surface reaction SiCl$_{2}$N(CH$_{3}$)$_{2}$_ads → N(CH$_{3}$)$_{2}$_ads + SiCl$_{2}$_ads on NbSi$_{2}$(10$\bar{1}$2), Si termination / RPBE//rev-vdW-DF2 (remark: not checked against measurements) / ΔE$_{r}$ (each adsorbed species calculated separately) 0.13 eV
CH$_{3}$C(O)CHCHCHCH* + O* → CH$_{3}$C(O)CHCHCHC* + OH* step on the (0001) surface of Ru / optB88-vdW//rev-vdW-DF2 (remark: not checked against measurements) / ΔE$_{r}$ (each adsorbed species calculated separately) 0.36 eV
reaction MoH2(EtCp)2* → MoH2(cyclo[C(CHCH3)CHCHCHCH])(EtCp)* + H* on Mo(110) / optB88-vdW//rev-vdW-DF2 (remark: this method puts whole depositions too far uphill) / ΔE$_{r}$ (each adsorbed species calculated separately) -0.67 eV
Al(CH$_{3}$)$_{2}$BrCl* → Al(CH$_{3}$)$_{2}$Cl* + Br* step on the Al-terminated γ-TiAl(110) slab / optB88-vdW//rev-vdW-DF2 (remark: this method puts whole depositions too far uphill) / ΔE$_{r}$ (each adsorbed species calculated separately) 0.02 eV
low-cristobalite SiO$_{2}$(101) carrying 4.9 single silanol (≡Si–OH) sites per nm², etch step (*O)3Sn(OH) + HF(g) + H2O(g) → (*O)3SnF + H2O(g) + H2O(g) (HF replacing OH, with H2O as the proton's relay; Sn in place of the reacting Si atom), 1.63 nm² cell / rev-vdW-DF2//r2SCAN+rVV10 (remark: not checked against measurements) / reaction energy from separated reactants to separated products -0.07 eV / reaction energy ΔE$_{r}$ (free reactants to adsorbed products, desorption excluded) -1.36 eV / combined desorption energy of the two volatile products 1.29 eV
the reaction Al(Me-amd)(CH3)* → Al(CH3)* + Me-amd* on Rh(111), Me-amd: N,N'-dimethylacetamidinate / rev-vdW-DF2 (remark: this method puts whole depositions too far uphill) / ΔE$_{r}$ (each adsorbed species calculated separately) 0.32 eV
clean (110)-oriented GaAs surface, reaction Zn (adatom) + Ga (top layer) → Zn (top layer) + Ga (adatom) (an adatom's exchange into the top layer), 1.35 nm² cell / HSE06-D3(BJ)//r2SCAN+rVV10 (remark: not checked against measurements) / reaction energy, E(products) − E(reactants) 0.15 eV
formation of AlH$_{2}$* and Me-amd* from AlH$_{2}$(Me-amd)* on the RhAl(110) surface terminated by aluminum and rhodium, Me-amd: N,N'-dimethylacetamidinate / r2SCAN+rVV10//rev-vdW-DF2 (remark: this method puts whole depositions too far uphill) / ΔE$_{r}$ (each adsorbed species calculated separately) 1.09 eV
SiF$_{2}$I* → SiFI* + F* step on ruthenium/silicon-terminated CsCl-type RuSi(110) / rev-vdW-DF2 (remark: not checked against measurements) / ΔE$_{r}$ (each adsorbed species calculated separately) 1.04 eV
amorphous HfO2 with 6.7 OH per nm², reaction [C4H10O3P]H* + Hf(NMe2)4 → [C4H10O3P]Hf(NMe2)3* + HNMe2 (Hf(NMe2)4 = tetrakis(dimethylamido)hafnium) at a full inhibitor layer of butylphosphonic acid (bound by BuPO3H2 + OH* → PC4H10O3* + H2O; 3.3 per nm²), 1.19 nm² cell / r2SCAN+rVV10 (remark: not checked against measurements; one patch of a glass that a learned potential made) / ΔE$_{rxn}$ (separated reactants → adsorbed products) -1.36 eV
cyclo[CH(SiCl)CHCHCHCH]* → Cp(ads) + SiCl* on the Si-terminated (10$\bar{1}$2) surface of TaSi$_{2}$ / optB88-vdW//rev-vdW-DF2 (remark: not checked against measurements) / ΔE$_{r}$ (each adsorbed species calculated separately) -0.04 eV
reaction cyclo[CH$_{2}$CH$_{2}$CH$_{2}$CH$_{2}$CH$_{2}$CH$_{2}$]* → cyclo[CH$_{2}$CH$_{2}$CH$_{2}$CH$_{2}$CH$_{2}$CH]* + H* on Si-terminated Mo$_{3}$Si(110) / RPBE//rev-vdW-DF2 (remark: not checked against measurements) / ΔE$_{r}$ (each adsorbed species calculated separately) 0.62 eV